Ga3CrTe5 (space group P3m1, no. 156) by r2SCAN+rVV10 → density 5.63 g/cm3, ΔE vs. competing phases 11 meV atom⁻¹, cohesive energy E_c 3.22 eV per atom
Y3ScO6 (space group P2_1/m, no. 11) by r²SCAN → net magnetization 0.00 μB/atom